DFT results

compound; symmetry; case; functional; remark; result
ZnO; -; lead incorporated on the zinc sublattice, charge state 0, orientational average; HSE06 (partly with r2SCAN force constants) + T-matrix and Boltzmann transport; the same calculation in r2SCAN missed its lab check; "critical defect concentration for a 10% drop in κ_L at 300 K 3.6e+18 cm⁻³; critical defect concentration for a 50% drop in κ_L at 300 K 9.8e+19 cm⁻³"
β-Ga2O3; C2/m, #12; gold incorporated on the gallium sublattice, Ga(oct) site, charge state 0, directional average; r2SCAN + T-matrix and Boltzmann transport; this method missed its lab check; "critical defect concentration for a 10% drop in κ_L at 300 K 3.4e+19 cm⁻³; critical defect concentration for a 50% drop in κ_L at 300 K 5.7e+20 cm⁻³"
ZnSe; -; hydrogen incorporated on the selenium sublattice, defect charge +1, H in a relaxed off-site position, scattering by free carriers excluded; r2SCAN + T-matrix and Boltzmann transport; "this method missed its lab check on dopants that give free carriers; the defect's scattering is probably a little low"; "critical defect concentration for a 10% drop in κ_L at 300 K 9.1e+18 cm⁻³; critical defect concentration for a 50% drop in κ_L at 300 K 1.3e+20 cm⁻³"
AlSb; -; sulfur incorporated on the antimony sublattice, charge state +1, free-carrier scattering neglected; PBEsol (partly with r2SCAN force constants) + T-matrix and Boltzmann transport; "the same calculation in r2SCAN missed its lab check on dopants that give free carriers; the defect's scattering is probably a little low"; "critical defect concentration for a 10% drop in κ_L at 300 K 1.2e+19 cm⁻³; critical defect concentration for a 50% drop in κ_L at 300 K 2.2e+20 cm⁻³"
alpha-Al2O3; R-3c, #167; carbon interstitial, direction-averaged, defect charge -2, carrier-phonon scattering not included; PBEsol (partly with r2SCAN force constants) + T-matrix and Boltzmann transport; "the same calculation in r2SCAN missed its lab check on dopants that give free carriers; the defect's scattering is probably a little low"; "critical defect concentration for a 10% drop in κ_L at 300 K 2.2e+19 cm⁻³; critical defect concentration for a 50% drop in κ_L at 300 K 3.1e+20 cm⁻³"
zinc-blende GaAs; F-43m; Ta on Ga's site, charge +2, no free-carrier scattering; r2SCAN + T-matrix and Boltzmann transport; "this method missed its lab check on dopants that give free carriers; the defect's scattering is probably a little low"; "critical defect concentration for a 10% drop in κ_L at 300 K 6.6e+18 cm⁻³; critical defect concentration for a 50% drop in κ_L at 300 K 9.3e+19 cm⁻³"
diamond cubic Si; Fd-3m; interstitial B, charge -1, no free-carrier scattering; HSE06 (partly with r2SCAN force constants) + T-matrix and Boltzmann transport; "the same calculation in r2SCAN missed its lab check on dopants that give free carriers; rough, as its electronic state depends on the k-points"; "critical defect concentration for a 10% drop in κ_L at 300 K 5e+18 cm⁻³; critical defect concentration for a 50% drop in κ_L at 300 K 7.8e+19 cm⁻³"
rutile SnO2; -; copper incorporated on the tin sublattice, orientation-averaged, defect charge -1, spin moment 2 μ_B, neglecting scattering by free electrons and holes; HSE06 (partly with r2SCAN force constants) + T-matrix and Boltzmann transport; "the same calculation in r2SCAN missed its lab check on dopants that give free carriers; the defect's scattering is probably a little low; leaves out scattering by the defect's spin or reorientation"; critical defect concentration for a 10% drop in κ_L at 300 K 7.1e+19 cm⁻³
cubic BAs; F-43m; S on As's site, neutral, 1 unpaired electron; r2SCAN + T-matrix and Boltzmann transport; "this method missed its lab check; leaves out scattering by the defect's spin or reorientation"; "critical defect concentration for a 10% drop in κ_L at 300 K 7.5e+17 cm⁻³; critical defect concentration for a 50% drop in κ_L at 300 K 7.5e+18 cm⁻³"
wurtzite BeO; P63mc; La on Be's site, charge +1, no free-carrier scattering, averaged over directions; r2SCAN + T-matrix and Boltzmann transport; "this method missed its lab check on dopants that give free carriers; the defect's scattering is probably a little low"; "critical defect concentration for a 10% drop in κ_L at 300 K 2.8e+18 cm⁻³; critical defect concentration for a 50% drop in κ_L at 300 K 4e+19 cm⁻³"